First-principles data

At the DFT (r2SCAN) level, tin(IV) selenite (space group P2_1/c, monoclinic) shows a calculated smallest same-k valence-to-conduction gap with SOC of 4.28 eV.

According to r2SCAN with HSE06 band edges, the point defect Zn(Sc) in FrScSe2O8 (space group P-3, trigonal) (equilibrated with the crystal's decomposition phases) (remark: further charges may be stable) has a charge-state 0 formation energy (EF at the VB maximum) of 1.51 eV and a charge-state -1 formation energy (EF at the VB maximum) of 3.40 eV.

At the hybrid DFT (HSE06) level, the (11-20) facet of NiCsI3 (space group P6_3/mmc, hexagonal) (outermost layer I, subsurface CsNiI, from the bulk band edges) shows a CBM depth below vacuum of 3.67 eV.

At the DFT (r2SCAN) level, the (100) facet of In2Rh (space group P4/mmm, tetragonal) (outermost layer RhIn, subsurface In) shows a work function φ of 4.34 eV.

At the DFT (r2SCAN) level, the (110) surface of NbPt2 (space group Immm) (ending in NbPt2 over NbPt2) shows a Δz of surface Nb (positive away from the slab center) of 0.00 angstrom and a Δz of surface Pt (positive away from the slab center) of 0.01 angstrom.

At the r2SCAN with HSE06 band edges level, the point defect Al(Sn) in WSnCu6Se8 (space group F-43m, cubic) (in the growth regime where the defect forms most readily) shows a charge-state 0 formation energy (EF at the VB maximum) of 0.27 eV and a charge-state -1 formation energy (EF at the VB maximum) of 0.41 eV.

According to hybrid DFT (HSE06), the point defect V(S) in cubic spinel zinc indium sulfide (remark: further charges may be stable) has a charge-state transition level (2+/0) referenced to the VBM of 1.92 eV and a charge-state transition level (2+/0) under the CBM of 0.44 eV.

According to DFT (r2SCAN), the (101) facet of Ga8FeTb2 (space group P4/mmm, tetragonal) (outermost layer a half-occupied layer of Ga, subsurface Ga and Tb) has an isotropic surface stress f (tensile positive) of 1.3 N/m.

According to r2SCAN with HSE06 band edges, the point defect Al(Zn) in ZnHgMg2S4 (space group I-42m, tetragonal) (remark: further charges may be stable) has a no. of unpaired e⁻ (charge +1) of 0.00 and a no. of unpaired e⁻ (charge 0) of 1.

At the hybrid DFT (HSE06) level, Ca on Y's site next to Hf on Y's site in cubic Y2O3 (space group Ia-3) shows a charge-state transition level (1+/0) referenced to the VBM of 0.40 eV, a donor ionization energy (1+/0) of 5.26 eV, an acceptor ionization energy (0/1-) of 5.40 eV and a charge-state transition level (0/1-) under the CBM of 0.26 eV.

At the r2SCAN+rVV10 level, In3BF6 (space group Cmcm, orthorhombic) shows an electron affinity of an isolated layer of 3.54 eV, a layer thickness d (between outermost atomic centres) of 5.83 angstrom, a bulk layer spacing d of 7.70 angstrom and a minimum interlayer atom–atom distance of 3.13 angstrom.

At the r2SCAN with HSE06 band edges level, the point defect Li(Ca) in ZnCa5O6 (space group C2/m, monoclinic) (4g (0, 0.34, 0)) shows an acceptor ionization energy (0/1-) of 0.96 eV and a charge-state transition level (0/1-) under the CBM of 4.18 eV.

According to r2SCAN with HSE06 band edges, the point defect Co(Ga) in gallium vanadate (space group C2/m, monoclinic) (remark: further charges may be stable) has a no. of unpaired e⁻ (charge +3) of 3, a no. of unpaired e⁻ (charge +2) of 2, a no. of unpaired e⁻ (charge +1) of 1, a no. of unpaired e⁻ (charge 0) of 0.00 and a no. of unpaired e⁻ (charge -1) of 3.

At the r2SCAN+rVV10 with HSE06 band edges level, Fe on Sb's site in Ba2GeSb4S10 (space group P42/mbc) (site 8h at 0.04 0.84 0) shows a full width at half maximum of the emission band at room temperature for hole capture at charge -1 of 0.35 eV.

At the DFT (r2SCAN) level, the (110) facet of alpha-Sn3Co (outermost layer a half-occupied layer of Sn, subsurface a half-occupied layer of Sn and Sn) shows an isotropic surface stress f (tensile positive) of 0.3 N/m.

According to DFT (r2SCAN), the (101) surface of LiSi2B (space group P42/nmc) (ending in Li over 2 Si) has a work function φ of 3.85 eV.

According to r2SCAN+rVV10 with HSE06 band edges, N on Te's site in MgCd2ZnTe4 (space group I-4) has an acceptor ionization energy (0/1-) of 0.10 eV and a charge-state transition level (0/1-) under the CBM of 2.04 eV.

At the PBE0 level, the Be(Al)-V(N) associate in aluminum nitride shows an Eb ((Be(Al)-V(N))²⁺ from Be(Al)⁰ + V(N)²⁺, positive means attraction) of 2.84 eV, an Eb ((Be(Al)-V(N))¹⁺ from Be(Al)⁰ + V(N)¹⁺, positive means attraction) of 2.19 eV, an Eb ((Be(Al)-V(N))⁰ from Be(Al)¹⁻ + V(N)¹⁺, positive means attraction) of 1.46 eV and an Eb ((Be(Al)-V(N))¹⁻ from Be(Al)¹⁻ + V(N)⁰, positive means attraction) of 0.60 eV.

At the hybrid DFT (HSE06) level, the Ga(Hf)-Ta(Hf) associate in HZO (space group Pc, monoclinic) (ordered alloy structure) (remark: some electrons of Ga_Hf–Ta_Hf(-5) may be the host's own; Ga_Hf–Ta_Hf(-5) may not be converged; the host may rearrange around Ga_Hf–Ta_Hf(-5); some electrons of Ta_Hf(-3) may be the host's own) shows an Eb ((Ga(Hf)-Ta(Hf))⁵⁻ from Ga(Hf)²⁻ + Ta(Hf)³⁻, positive means attraction) of -0.26 eV.

According to DFT (r2SCAN), a neutral C vacancy in Ti4CN3 (space group P2/c) (C-rich) has an unrelaxed E_form of 1.98 eV and a change in net magnetisation of 0.0 μB.

According to hybrid DFT (HSE06), the point defect N(Te) in ScCuBaTe2Se (space group Cmcm, orthorhombic) has an acceptor ionization energy (0/1-) of 0.01 eV and a charge-state transition level (0/1-) under the CBM of 1.00 eV.

At the DFT (r2SCAN) level, the (111) surface of Ba2RuO2Se2 (space group C2/m) (ending in O over Se) shows a Δz of surface O (positive away from the slab center) of -0.06 angstrom.

According to r2SCAN with HSE06 band edges, the point defect N(O) in rutile hafnium oxide (remark: further charges may be stable) has a no. of unpaired e⁻ (charge 0) of 1 and a no. of unpaired e⁻ (charge -1) of 0.00.

According to DFT (r2SCAN), the (100) facet of NbRuO4 (space group I4_1md, tetragonal) (outermost layer O, subsurface O and Ru2Nb2O4) has a Δz of surface O (positive away from the slab center) of 0.12 angstrom.

At the r2SCAN+rVV10 with HSE06 band edges level, the point defect C(N) in hexagonal boron nitride (remark: further charges may be stable; The perfect crystal gains by a distortion that a defect or a carrier set off in another calculation, so it is probably unstable at 0 K, and these numbers are for the undistorted form) shows a full width at half maximum of the emission band at room temperature for hole capture at charge -1 of 0.54 eV.

According to r2SCAN+rVV10, a random alloy of Pb0.25Sn0.75O (space group P4/nmm) has a ΔEf of -1.40 eV atom⁻¹.

At the DFT (r2SCAN) level, layered perovskite Ti2Ca3O7 shows a ΔEf of -3.40 eV atom⁻¹. Experiment gives it a formation enthalpy of -3999.1 kJ/mol (298 K).

According to hybrid DFT (HSE06), a random alloy of Sr3V1.25Ti0.75O7 (space group I4/mmm) has a calculated band gap of 2.26 eV.

At the DFT (r2SCAN) level, the (100) surface of Zr4GeP (space group P4/mcc) (ending in half a plane of P over Zr) shows a surface energy per unit area of 2.13 J/m^2.

At the r2SCAN with HSE06 band edges level, the point defect Al(Zr) in ZrPtBa2O6 (space group Fm-3m, cubic) (remark: further charges may be stable) shows an acceptor ionization energy (0/1-) of 0.55 eV and a charge-state transition level (0/1-) under the CBM of 2.76 eV.

At the hybrid DFT (HSE06) level, the point defect F(O) in indium oxide (space group Pbcn, orthorhombic) (Wyckoff position 4c at (0, 0.96, 0.25)) shows a charge-state transition level (1+/0) referenced to the VBM of 2.46 eV and a donor ionization energy (1+/0) of 0.01 eV.

At the hybrid DFT (HSE06) level, the (001) facet of stannite CdCu2GeTe4 (outermost layer a half-occupied layer of Cu, subsurface 2 Te, from the bulk band edges) shows a CBM depth below vacuum of 4.24 eV.